First-principles data

Ga₆TeSe₅ [Cm, No. 8]; DFT (LDA); hole mass (harmonic mean over directions): 0.198 m_e
KNaBaSnO₄ [P1̄, No. 2]; PBE+D3(BJ) (remark: doubtful); hole mass (harmonic mean over directions): 1.503 m_e
CrCl₃ [C2/m, No. 12], two-dimensional crystal, thickness 1 layer; rev-vdW-DF2; hole mass (harmonic mean over directions): 3.186 m_e; largest spin moment on one atom: 2.843 μB
HfSiO₄ [I4₁md, No. 109]; LAK; hole mass (harmonic mean over directions): 1.749 m_e